Calculated properties

Crystal  Case  Functional  Remark  Result
m-phase Hf0.5Zr0.5O2 (P21/c) containing lanthanum at 6.25% and tantalum at 6.25% of all cations  +2% biaxial strain relative to the polar phase's (001) plane, lowest-energy orientation for this phase, one Hf14Zr14La2Ta2O64 SQS cell  r2SCAN+rVV10  -  effective coordination number of La 6.6; mean bond length at La sites 2.354 angstrom; effective coordination number of Hf 6.5; mean bond length at Hf sites 2.125 angstrom; effective coordination number of Zr 6.6; mean bond length at Zr sites 2.141 angstrom
La-doped tetragonal (P42/nmc) Hf0.25Zr0.75O2 with La on 12.5% of cation sites and compensating vacancies on 3.12% of O sites  0 GPa, Zr21Hf7La4O62 quasirandom supercell, single configuration  r2SCAN+rVV10  the tetragonal cell is distorted, and is tetragonal only on average  effective coordination number of La 7.7; mean bond length at La sites 2.444 angstrom; effective coordination number of Zr 6.7; mean bond length at Zr sites 2.155 angstrom; effective coordination number of Hf 6.6; mean bond length at Hf sites 2.134 angstrom